| Compound | Space group | Functional | Remark | Formation enthalpy [eV atom⁻¹] |
|---|---|---|---|---|
| Rh-Ni-Cu-Sn compound RhNiCuSn | F-43m, cubic | AM05 | - | -0.25 |
| cadmium tin telluride Cd3SnTe4 | R-3m, rhombohedral | r2SCAN+rVV10 | doubtful: it includes the strain energy of another functional's geometry | -0.38 |
| MoWS6 | C2/m | PET-MAD-S 1.6 (machine-learned potential) | - | -0.39 |
| GePd2SiTi2 | R3m, rhombohedral | SevenNet-l3i5 (machine-learned potential) | - | -0.63 |